{"compound": "W self-diffusion along the Σ13 (510)[001] symmetric tilt grain boundary in bcc W", "method": "DFT-r2SCAN", "remark": "this method missed its lab check", "energy required to form a W vacancy [eV]": 1.72, "self-interstitial formation energy E_f^SIA of W [eV]": 1.96}